DFT results

Crystal & Space group & Case & Theory & Remark & Result \\
\hline
clean RuO2(110) surface & - & ordered monolayer of the thiol C18H38S (R-SH → RS* + H*, R = octadecyl, H* on a surface anion), surface density 3.4 molecules per nm², 2 in each cell & r2SCAN+rVV10 on rev-vdW-DF2 geometries & this kind of calculation missed its lab check; r2SCAN+rVV10's magnetism here may be an artefact; such changes were mostly too negative; without spin, though the layer may be magnetic & change in work function on coating -0.87 eV \\
V_N defect in the interface region of Si3N4 on GaN(1-100) & - & 0.5 angstroms inside the GaN from interface 2, at a site with 3 Ga and 1 Si bonds & HSE06 & one site in one model; a metastable level; includes a wider rearrangement of the stack; not converged with the cell's size; this method missed its lab check & transition level above valence band of GaN (+2/+1) 1.02 eV; transition level below conduction band of GaN (+2/+1) 2.19 eV; transition level above valence band of amorphous Si3N4 (+2/+1) 0.00 eV; transition level below conduction band of amorphous Si3N4 (+2/+1) 4.44 eV \\
the reaction H2O* → OH* + H* on Ir(211) precovered with 1.6 (Cp) per nm² & - & 1.82 nm² cell & rev-vdW-DF2 & not checked against measurements & reaction energy (each species adsorbed separately) -0.69 eV \\
hydroxylated α-Al2O3(0001) surface bearing 15.3 bridging OH per nm² & - & reaction O-H* + Ge(NMe2)4 → O-Ge(NMe2)3* + HNMe2 (first ligand exchange), A_cell = 1.37 nm² & r2SCAN+rVV10 & not checked against measurements & adsorption energy before reaction (negative if bound) -1.07 eV; reaction energy (from the separated reactants to the separated products) -0.68 eV; reaction energy (from the separated reactants to the separated products, at the best site found) -0.77 eV; reaction energy (from the separated reactants to the adsorbed products, before desorption) -1.19 eV; desorption energy of the gaseous product 0.51 eV \\
reaction Zr(CH3O)(MeCp)2(CH3)(g) + 2 [Al(N(CH3)2)3]2(g) → ZrAl3(s) + Al(MeCp)(g) + 7/6 cyclo[C(CH2)CHCHCHCH](g) + 12 CH3NCH2(g) + CO(g) + 9 H2(g) & - & - & RPBE//rev-vdW-DF2 & this method missed its lab check, putting depositions too far uphill & electronic reaction energy 20.70 eV; reaction free energy with each gas at 1 bar (200 °C) 2.32 eV; reaction free energy with each gas at 1 bar (300 °C) -0.88 eV; reaction free energy with each gas at 1 bar (400 °C) -4.08 eV \\
the gas-phase insertion ReCl5 + SiH2 → Re(SiH2Cl)Cl4 & - & - & collision theory for hard spheres 5 Å across & not checked against measurements; no saddle was found, and the real rate may be far lower; may be far slower at low pressure & log10 of an upper bound on the rate constant in cm³ molecule⁻¹ s⁻¹ (100 °C, high-pressure limit) -9.4; log10 of an upper bound on the rate constant in cm³ molecule⁻¹ s⁻¹ (200 °C, high-pressure limit) -9.3; log10 of an upper bound on the rate constant in cm³ molecule⁻¹ s⁻¹ (300 °C, high-pressure limit) -9.3; log10 of an upper bound on the rate constant in cm³ molecule⁻¹ s⁻¹ (400 °C, high-pressure limit) -9.2 \\
HCl* → Cl* + H* on NbSi2(10-12), Si termination, F precoverage 13.7 nm⁻² & - & slab cell with a surface area of 1.53 nm² & rev-vdW-DF2 & this method missed its lab check on clean surfaces' barriers; the surface itself rearranges; the layer rearranges into a higher form than its reference, and a lower one may exist; may include a further rebuilding of the surface; the clean surface was searched harder than the layer; the clean surface's value is doubtful & energy of the transition state less that on the clean surface, both relative to the gas 0.31 eV \\
amorphous Ga-Zn-O with Ga:Zn = 2:1 & - & O atom (of a hydroxyl; neighbours Ga at 1.89 Å (which has 4 O), Zn at 2.07 Å (4 O); H at 0.968 Å; 0.97 Å from the defect) at interstitial H (charge -1; as a hydroxyl; nearest metals Ga at 2.4 Å, Zn at 2.6 Å, Zn at 2.7 Å, Zn at 3.1 Å and Ga at 3.2 Å) & HSE06 on r2SCAN geometries & such values missed their lab check; a learned potential made the glass; metals trap two of the electrons & quadrupole coupling C_Q of ¹⁷O -6.99 MHz; field-gradient asymmetry η 0.75 \\
a single Ga adatom on monolayer WS2 & - & - & PBEsol & the same calculation in r2SCAN+rVV10 missed its lab check on barriers & hopping diffusion barrier in the easiest direction 0.145 eV \\
amorphous Ga-Zn-O with Ga:Zn = 1:1 & - & O atom (bonded to 1 Ga and 2 Zn at 1.79 to 1.89 Å), defect-free quenched configuration #8 & r²SCAN & such values missed their lab check; a learned potential made the glass & quadrupole coupling C_Q of ¹⁷O 4.41 MHz; field-gradient asymmetry η 0.32 \\
a-HfO2 with OH coverage of 6.7 nm⁻² & - & surface Hf atom (bonded to 6 O, and to N of the adsorbate; 3.0 Å below the adsorbate-free surface's top heavy atom) beside the adsorbed product of the step O-H* + ZrCp(NMe2)3 → O-Zr(C5H5)(NMe2)2* + HNMe2, adsorbed at a surface density of 0.84 × 10¹⁴ per cm² & r2SCAN+rVV10 & one small patch, and a learned potential made the glass; the product may have lower forms & shortest bond length Hf-O 2.07 Å; longest bond length Hf-O 2.29 Å; bond length Hf-N (to the adsorbate) 2.32 Å \\
SiO2 on biaxially strained Si0.75Ge0.25(001) (in-plane lattice constant of Si) & - & Si dangling bond (backed by two Si and one Ge, a centre of the Pb family) near the interface, 0.9 Å into the Si0.75Ge0.25 from interface 1, total charge 0, reaction: Si• + H2S → Si-SH + H & LC-ωPBE + transition-state theory with a kT/h prefactor & one path at one site in one model; the bonds that change differ from those named; the released atom ends up bonded, not free; an end point may not be fully relaxed; not checked against measurements & log10 of the zero-point-corrected forward rate per second (at 125 °C) 5.0; log10 of the zero-point-corrected forward rate per second (at 400 °C) 8.5; log10 of the zero-point-corrected reverse rate per second (at 125 °C) -0.9; log10 of the zero-point-corrected reverse rate per second (at 400 °C) 4.9 \\
α-quartz SiO2(0001) with 9.7 geminal silanols/nm² and 5.6 added HCl/nm² & - & one impact of a neutral 25 eV Ar atom, normal incidence at 0 K, aimed 0.1 Å off the highest Si, the path missing an Cl 0.6 Å above the top by 1.22 Å and an Si 1.1 Å below the top by 0.10 Å & r2SCAN molecular dynamics & not checked against measurements; a longer run might end differently; one trajectory, not a mean & number of the slab's bonds left broken 0.00 \\
transition state in the aqueous cleavage of the Ge-Ge bond of GeH(GeH3)(OH)-GeH3 (a cluster model of germanium) by HF2⁻ with NH4⁺ & - & 3 further explicit waters, etchant at 1 mol/L, its parts already together, direct path with no adduct; at this point: Ge-F forms, Ge-Ge breaks and H transfer & ωB97M-V/SMD//B3LYP-D4 & - & Ge-Ge Wiberg bond order (bond to the leaving group) 0.46; intrinsic atomic orbital charge on the central Ge 0.88 e; intrinsic atomic orbital charge on the leaving Ge -0.19 e; Ge-F Wiberg bond order (forming bond) 0.39 \\
Cu & Fm-3m & ordered substitutional alloy with Ag occupying 1/16 of the Cu sites, Cu15Ag (neutral, Im-3m), loaded in tension along [110] with the transverse and shear stresses relaxed & r²SCAN & - & transverse strain (perpendicular to the load and to [001], at 1% tensile strain) 0.1 %; transverse strain (perpendicular to the load and to [001], at 2.5% tensile strain) 0.4 %; transverse strain (perpendicular to the load and to [001], at 5% tensile strain) 0.8 %; transverse strain (perpendicular to the load and to [001], at 6.2% tensile strain) 1.2 %; transverse strain (perpendicular to the load and to [001], at 7.5% tensile strain) 1.5 %; transverse strain (perpendicular to the load and to [001], at 8.1% tensile strain) 1.7 % \\
ZrSSe-GaSe heterobilayer in AbbA BcA stacking with ZrSSe uppermost, its S atoms at the interface, Zr in the middle and Se outermost & - & stacking written from the bottom layer up, anion sites capitalized, lattice mismatch fully accommodated by strain & LDA & not checked against measurements & interlayer spacing between the facing atomic planes 2.940 Å; electrostatic potential step (vacuum above minus below) -142.0 mV; interlayer shear mode of rigid layers 15.8 cm-1; interlayer breathing mode of rigid layers 33.2 cm-1 \\